Calculations on the gas-phase reaction SiHCl₃ + CH₃CH(CH₃)OH → SiHCl₂OCH(CH₃)₂ + HCl with transition-state theory with Eckart tunneling on ωB97M-V//ωB97X-D3(BJ) (remark: this method missed its lab check on rates) yield a log10 of the per-collision reaction probability at 100 °C in the high-pressure limit of -11.6, a log10 of the per-collision reaction probability at 200 °C in the high-pressure limit of -10.5, a log10 of the per-collision reaction probability at 300 °C in the high-pressure limit of -9.8 and a log10 of the per-collision reaction probability at 400 °C in the high-pressure limit of -9.2.
With r2SCAN+rVV10, we obtain for the etch step (*N)2(*NH)Ge(NH2) + HCl(g) → (*N)2(*NH)GeCl + NH3(g) (HCl replacing NH2; Ge in place of the reacting Si atom) on β-Si₃N₄(0001) with a mixed termination of 6.0 NH₂ nm⁻² and 6.0 NH nm⁻² (1.50 nm² surface cell) (remark: the saddle covers only a later part of the step; charges from the smooth valence density) a Bader charge on the reacting Ge in the TS of 2.06 e, a Bader charge on the reacting N in the TS of -1.30 e, a Bader charge on the reacting Cl in the TS of -0.66 e and a Bader charge on the reacting H in the TS of 0.46 e.
Calculations on a C atom (in C10H26HfN3; bonded to 3 H and C; one of 5 alike) of the adsorbed product of the step O-Hf(NEt2)3* → O-Hf(NHEt)(NEt2)2* + CH2=CH2 (earlier: Hf(NEt2)4 binds at O-H and loses NEt2 as HNEt2) on silanol-terminated SiO₂ (α-cristobalite, (101) face) with 4.9 single ≡Si–OH sites per nm² (at a coverage of 0.61/nm²) with r2SCAN ΔSCF on r2SCAN+rVV10 geometries (remark: its lab check passed, but had no case like this; the product may have lower forms) yield a C 1s core-level binding energy (CLBE, from the surface's pre-adsorption vacuum level, aligned to one measured peak) of 289.91 eV.
With HSE06 on r2SCAN geometries, we obtain for an O atom (bonded to 2 In and 1 Ga; 3.40 Å from the defect) at an O vacancy holding one H (charge +1; as H on metal; the missing O was bonded to 1 In, 1 Ga and 1 Zn; nearest metals Ga at 1.8 Å, Zn at 2.1 Å, In at 2.4 Å, Zn at 3.0 Å and Ga at 3.5 Å) in amorphous InGaZnO₄ (remark: such values missed their lab check; a learned potential made the glass; includes a lasting rearrangement of the glass) a ¹⁷O quadrupolar coupling constant C_Q of 7.03 MHz.
With r2SCAN + SOC + Boltzmann transport, we obtain for MoIr₃ intermetallic (P6₃/mmc) (remark: the same calculation in r2SCAN missed its lab check) a phonon-limited electrical resistivity along a at 373 K of 22.9 micro-ohm cm, an electrical resistivity due to phonon scattering at 373 K, current along c of 21.3 micro-ohm cm and a phonon-limited electrical resistivity at 373 K, averaged over directions of 22.3 micro-ohm cm.
Calculations on the (102) surface of Rh2Si (Pnma) (outer planes as cut: Rh/Rh/Rh/Rh at depths of 0.0/0.1/0.3/0.7 Å, axes: 5.5 × 3.9 × 7.4 Å) with rev-vdW-DF2 (remark: not checked against measurements) yield a surface formation energy (at mid-range chemical potentials) of 2.6 J/m², a surface formation energy (Si-poor limit) of 2.5 J/m² and a surface formation energy (Si-rich limit) of 2.7 J/m².
Calculations on a pair made of Ge incorporated on the Ga sublattice and an interstitial H atom in gallium nitride GaN (total spin moment of 0 μB in the +2 charge state and 1 μB in the +1 charge state, with a metastable structure in the +2 charge state) with DD-r2SCAN (remark: one charge is never the lowest (negative U); the pair isn't bound at some charges; such values missed their lab check) yield a Franck–Condon shift dFC in charge state +2, from the geometry of charge state +1 of 1.34 eV, a Huang-Rhys parameter for charge state +2, from the relaxed geometry of charge state +1 of 44, an effective phonon energy ħΩ in charge state +2, along the +2/+1 configuration coordinate of 28 meV, an effective phonon energy ħΩ in charge state +1, along the +2/+1 configuration coordinate of 29 meV and a 0 K emission peak width (FWHM) for capture of a VBM hole by the +1 charge state of 0.40 eV.
With rev-vdW-DF2, we obtain for an ordered monolayer of the thiol C12H10S (R-SH → RS* + H*, R = biphenyl-4-yl, H* on a surface anion) on bare monoclinic ZrO₂(1̄11) substrate (packing density 4.51 molecules/nm², 2 per supercell) (remark: not checked against measurements; protons moved, so the layer isn't quite the equation's product) a reaction energy per molecule relative to the uncoated surface and gas-phase molecules (negative = favorable) of -1.60 eV and a SAM formation energy per area vs the unfunctionalized surface and gas-phase precursor (favorable when negative) of -7.2 eV/nm².
With ωB97M-V/SMD//B3LYP-D4 with 12 explicit outer waters, we obtain for [Ga(C₄H₄O₄)(H₂O)₅]⁺ in aqueous solution (octahedral, singlet, ligand bound by 1 carboxyl O; ligand, in any protonation state: succinate) a net IAO charge on the outer-sphere waters of 0.34 e.
Calculations on substitutional vanadium at the W site with an adjacent H adatom in free-standing monolayer 2H-WSe₂ with rev-vdW-DF2 (remark: the same atoms are lower as another defect; a lower bound, as the guest's own compounds aren't counted; not checked against measurements) yield a formation energy E_f (q = 0, W-rich, μ_V from bcc V, μ_H from H₂ gas) of 0.39 eV and a formation energy E_f (q = 0, Se-rich, μ_V from bcc V, μ_H from H₂ gas) of -1.09 eV.
With HSE06 on r2SCAN geometries, we obtain for an O atom (bonded to 3 Ga; 2.08 Å from the defect) at interstitial H (charge -1; as a hydroxyl; nearest metals Ga at 2.6 Å, Zn at 2.7 Å, Ga at 3.1 Å, Ga at 3.2 Å and Ga at 3.3 Å) in amorphous oxide of Ga and Zn in the atomic ratio 5:1 (remark: such values missed their lab check; a learned potential made the glass; metals trap two of the electrons, and in HSE06 such forms are almost never as stable as charge +1; includes a lasting rearrangement of the glass) a ¹⁷O quadrupolar coupling constant C_Q of 3.00 MHz.
With DD-r2SCAN, we obtain for substitutional W in C (Fd3̄m) (minimum-energy configuration at every charge state) a relaxation volume ΔV_rel of the -1 charge state, Fermi energy at the valence band edge of 15.5 Å³, a V_rel (q = -1, EF = CBM) of 14.6 Å³, a (dE_f/dε_∥)_min over orientations, (001) biaxial strain, tension positive, q = -1, EF = E_VBM of -839 meV/%, a largest (most positive) strain derivative of the formation energy among defect orientations, (001) biaxial tension, charge state -1, Fermi level at the valence band maximum of -744 meV/%, a dE_f/dε for uniaxial stress ∥ [110] (ε > 0 in tension, q = -1, EF = E_VBM, min. over orientations) of -415 meV/% and an upper limit over orientations of the formation energy vs. tensile strain slope, uniaxial stress along [110], charge -1, Fermi energy at the valence band edge of -368 meV/%.